Q: What does r2SCAN+rVV10 give for pyridine adsorbed on bare TaN(100), cubic phase, distorted (1.54 nm² cell) (remark: a structure isn't fully relaxed; the ideal slab's distortion is peculiar to this cell)?
A: The shortest nitrogen–tantalum distance, from the molecule to the surface is 2.18 Å, the shortest carbon–tantalum distance, from the molecule to the surface is 2.28 Å, the (d_ads − d_gas)/d_gas for the molecule's most stretched C-C bond is 8 % and the net molecular charge in the adsorbed state (Bader partitioning) is -1.06 e.